DFT results

Calculations on a sheet of CoC4N2H4Cl2 [Cmmm] (3 layers) with r²SCAN+rVV10 yield a height difference Δz between the highest and lowest atoms of 16.18 Å and an avg. interlayer spacing of 6.024 Å.

With PBEsol, we obtain for a neutral Co vacancy in a sheet of CoFCl (36-atom cell) a height difference Δz between the highest and lowest atoms of 3.195 Å, an average displacement of first-nearest-neighbor atoms away from the defect site of 0.103 Å and a maximum host-atom displacement of 0.327 Å.